First-principles data

DFT-r2SCAN run on Ga₂HgS₂Se₂ (C2, monoclinic), pressurized to 2 GPa finished: static dielectric constant ε0 = 11.5
DFT-PBEsol run on NbKRb₂O₄ (I4̄2m, tetragonal) finished: static dielectric constant ε0 = 5.8
r2SCAN+D3(BJ) run on Ca₂Na₂AsP (P4̄m2, tetragonal) finished: static dielectric constant ε0 = 9.2
DFT-r2SCAN run on Al₃ScInN₅ (R3m, rhombohedral), -2.4% [0001] uniaxial strain finished: static dielectric constant ε0 = 9.9
DFT-r2SCAN run on MgSeO₄ (magnesium selenate) (I4̄, tetragonal), (001) biaxial strain, ε = +1.5% finished: static dielectric constant ε0 = 3.6
DFT-PBEsol run on Sr3PbSe4 (P4/mmm) (remark: doubtful) finished: static dielectric constant ε0 = 38.1
DFT-PBEsol run on NbSbP₂O₁₀ (P4mm, tetragonal), (001) biaxial strain, ε = +1.6% (remark: doubtful) finished: static dielectric constant ε0 = 13.5
DFT-r2SCAN run on Zn₃BeTe₄ (P4̄m2, tetragonal) finished: static dielectric constant ε0 = 10.0
DFT-r2SCAN run on CuScSe₂ (P4̄2₁m, tetragonal), cell parameters taken from ScCuS₂ (remark: doubtful) finished: static dielectric constant ε0 = 18.7
DFT-r2SCAN run on SnMgSe₃ (R3̄, rhombohedral) (remark: doubtful) finished: static dielectric constant ε0 = 18.5
DFT-PBEsol run on HgLiKSe₂ (I4̄m2, tetragonal) (remark: doubtful) finished: static dielectric constant ε0 = 16.8
DFT-r2SCAN run on IrSbP (P2₁/c, monoclinic), (001) biaxial strain, ε = +3% (remark: doubtful) finished: static dielectric constant ε0 = 26.8
DFT (LDA) run on InIrZrMg (F4̄3m, cubic) finished: static dielectric constant ε0 = 35.7
DFT-r2SCAN run on BiMg₂SbO₆ (R3̄, rhombohedral) finished: static dielectric constant ε0 = 25.8
DFT-PBEsol run on AgGaGeS4 (I-4) finished: static dielectric constant ε0 = 9.5
DFT-PBEsol run on ZnCdMgS₃ (R3m, rhombohedral) finished: static dielectric constant ε0 = 8.6